## Co2 La1 O5 Sr1 (P4/mmm)
r2SCAN+rVV10 results
volume: 12.5 A^3/atom

## Ba4 Cu8 Se3 Te5 (Pm)
MACE-MPA-0 (machine-learned potential) results
volume: 25.1 A^3/atom

## Ge2 La2 Ni3 Pt1 Si2 (I212121)
SevenNet-0 (machine-learned potential) results
volume: 17.3 A^3/atom

## Co2 Hf3 Si4 (C2/m)
PET-OMat-S (machine-learned potential) results
volume: 15.1 A^3/atom

## Pt1 Ta5 (C2/m)
EAM (force field) results
volume: 17.8 A^3/atom

## Ru1 Sn4 (Ccce)
PET-OMAD-S (machine-learned potential) results
volume: 22.9 A^3/atom

## Na1 Si6 (Cmcm)
DFT (PBEsol) results
volume: 18.8 A^3/atom

## Cl6 Cs1 Mg1 Tl1 (P312)
hybrid DFT (HSE06) results
volume: 33.7 A^3/atom